First-principles data

At the r2SCAN with HSE06 band edges level, Yᵢ in YAM (yttrium aluminium monoclinic) (in the growth that favours it most) shows a formation energy at the VBM for charge state -3 of 22.04 eV.
According to r2SCAN with HSE06 band edges, Ga on Sn's site in Ba3Sn2 [P43212] (in the growth that favours it most) has a formation energy at the VBM for charge state +1 of 0.44 eV, a formation energy at the VBM for charge state 0 of 0.72 eV and a formation energy at the VBM for charge state -1 of 1.17 eV.